{"formula": "zirconium carbide (ZrC)", "sg": "Fm-3m, no. 225", "case": "tensile loading in the [110] direction, uniaxial stress state", "xc": "r2SCAN meta-GGA", "distance between the Zr-C neighbours that the load stretches most (at 0% tensile strain) [Å]": 2.356, "distance between the Zr-C neighbours that the load stretches most (at 1% tensile strain) [Å]": 2.365, "distance between the Zr-C neighbours that the load stretches most (at 2.5% tensile strain) [Å]": 2.379, "distance between the Zr-C neighbours that the load stretches most (at 5% tensile strain) [Å]": 2.405, "distance between the Zr-C neighbours that the load stretches most (at 7.5% tensile strain) [Å]": 2.431, "distance between the Zr-C neighbours that the load stretches most (at 10% tensile strain) [Å]": 2.458}